compound & symmetry & case & method & remark & result \\
\hline
AgHS & Aem2 & - & HSE06+D3 & doubtful & hole effective mass (harmonic mean over directions) 0.549 m0 \\
CuCo$_{3}$Ni$_{2}$S$_{8}$ & R3m & neutral vacancy on the nickel sublattice (6-fold site), 28-atom cell, from the pure elements & DFT-r2SCAN & - & ΔE$_{f}$ 3.09 eV \\
BeCd$_{3}$S$_{2}$Te$_{2}$ & R3m & (11$\bar{2}$0) surface, 8.4 Å film & DFT-PBEsol & - & valence band maximum below the vacuum level 5.60 eV \\
ZrCo$_{3}$B$_{2}$ & R$\bar{3}$m & titanium incorporated on the zirconium sublattice (site 1 of 2), 1 in 6 & DFT-r2SCAN & - & substitution energy 0.18 eV \\
Bi$_{2}$Sb$_{2}$S$_{3}$Se$_{3}$ & Pmc2$_{1}$ & sheet, 1 layer & r2SCAN+D3(BJ) & - & average nearest-neighbor distance 2.665 Å; thickness between the outermost atoms 5.899 Å; lattice constant a 3.976 Å; b-axis length 10.08 Å \\
Zr$_{3}$AlCN & P$\bar{3}$m1 & - & DFT-HSE06 & - & electronic density of states near the Fermi level (within about 0.4 eV) 0.309 states/eV per atom \\
Mo4S4Se3Te & Cm & neutral Se vacancy (site 1 of 3), 24-atom cell & DFT (LDA) & - & net spin magnetization integrated over the cell 0.000 μ_B; maximum spin magnetic moment on a single atom 0.000 μ_B \\
Ba2Sr2CuAgSb2 & P-4m2 & - & r2SCAN+rVV10 & doubtful: it includes the strain energy of another functional's geometry & mixing energy relative to BaSrAgSb and BaSrCuSb in the F$\bar{4}$3m structure 0.530 meV/atom \\
zinc-blende AlAs & - & (110) surface, 12.1 Å film & DFT-PBEsol & - & surface energy per unit area 0.81 J/m² \\
TiMo$_{4}$S$_{8}$Se$_{2}$ & Cm & - & rVV10 & - & heat of formation -0.94 eV per atom \\
PbO$_{2}$ & - & (110) film, about 9 Å thick, with Se for the outermost O & DFT-r2SCAN & - & electron affinity (EA) 5.80 eV \\
CaRuNiSi$_{2}$ & I$\bar{4}$m2 & (100) surface, 7.9 Å film & BLYP & doubtful: it includes the strain energy of another functional's geometry & surface energy per unit area 1.18 J/m² \\
Ru3Ir2Ni & P3m1 & - & SevenNet-l3i5 (machine-learned potential) & without LO-TO splitting & top zone-centre optical mode 251 cm⁻¹ \\
Hf$_{2}$Nb$_{2}$CN$_{2}$ & Imm2 & (100) surface, 11.0 Å film & DFT-r2SCAN & - & average nearest-neighbor distance 2.152 Å; film thickness t from the outermost nuclear positions 9.239 Å; minimum atomic pair distance r$_{min}$ 2.066 Å \\
Ti$_{3}$SiN$_{2}$ & P6$_{3}$/mmc & neutral interstitial oxygen atom, 48-atom cell & r2SCAN-L & - & electronic density of states near the Fermi level (within about 0.4 eV) 0.402 states/eV per atom \\
HgZnTe2 & P3m1 & Sb substituting for Te (next to 4 Hg), 1 in 16 & SevenNet-0 (machine-learned potential) & - & substitution energy 0.40 eV \\
CoPt3Se8 & R-3m & sheet, 1 layer & DFT-PBEsol & doubtful: it includes the strain energy of another functional's geometry & heat of formation -0.29 eV per atom \\
Cu$_{2}$ZnGeTe$_{4}$ & I$\bar{4}$2m & niobium incorporated on the germanium sublattice, 1 in 5 & r2SCAN+rVV10 & - & net spin magnetization integrated over the cell 1 μ_B; maximum spin magnetic moment on a single atom 0.850 μ_B \\
Ba$_{4}$SbTe$_{2}$Cl & I4/mmm & (100) surface, 6.9 Å film & r2SCAN+D3(BJ)-ATM & - & valence band maximum below the vacuum level 3.35 eV \\
Sc$_{6}$CN$_{2}$ & - & (100) film, about 14 Å thick (on the ordered crystal's own axes), with Ga for the outermost Sc & DFT (LDA) & - & electronic density of states near the Fermi level (within about 0.2 eV) 0.444 states/eV per atom \\
CsTiTe$_{2}$ & C2/c & (001) surface, 8.8 Å film & r2SCAN+D3(BJ) & doubtful: it includes the strain energy of another functional's geometry & surface energy per unit area 0.56 J/m² \\
SrCaAuAg & - & (110) film, about 8 Å thick, with Zn for the outermost Ag & MS-PBEl & - & computed E$_{gap}$ 0.00 eV \\
CrMoPt$_{6}$ & P$\bar{6}$m2 & - & DFT-r2SCAN & doubtful: two programs disagree under PBEsol & magnetic moment per atom 0.41 μ_B/atom \\
YAl2InN4 & P2/m & - & DFT-HSE06 & - & atomic volume 10.8 Å^3/atom \\
Ba$_{6}$NO$_{3}$F$_{2}$ & C2/m & - & r2SCAN+D4 & - & electronic density of states near the Fermi level (within about 0.4 eV) 0.191 states/eV per atom \\
TiTa$_{2}$W$_{8}$ & - & (001) film, about 14 Å thick (on the ordered crystal's own axes), with Nb for the outermost W & HSEsol & - & electronic density of states near the Fermi level (within about 0.2 eV) 0.553 states/eV per atom \\
Cu$_{2}$ZnO$_{3}$ & Pmmn & - & WC & doubtful: it includes the strain energy of another functional's geometry & heat of formation -0.84 eV per atom \\
Sc$_{5}$RuPd$_{4}$ & P4/mmm & (110) surface, 4.6 Å film & r2SCAN+SOC & - & electronic density of states near the Fermi level (within about 0.2 eV) 0.657 states/eV per atom \\
Nb$_{4}$NiPdS$_{8}$ & P$\bar{1}$ & - & DFT (LDA) & - & electronic density of states near the Fermi level (within about 0.4 eV) 0.611 states/eV per atom \\
InGa3Se4 & Pmm2 & neutral Ga-on-In antisite, 32-atom cell & r2SCAN+D3(BJ) & - & computed width of the largest electronic gap close to E$_{F}$ 0.764 eV; computed HOMO-LUMO gap 0.764 eV \\
LaAg$_{3}$Al & I4mm & (100) surface, 8.6 Å film & DFT-PBEsol & doubtful & electronic density of states near the Fermi level (within about 0.2 eV) 0.576 states/eV per atom \\
ordered Mg$_{0.2}$Hg$_{0.8}$Se & I$\bar{4}$m2 & (100) surface, 4.3 Å film & DFT-PBEsol & - & electron affinity (EA) 4.25 eV \\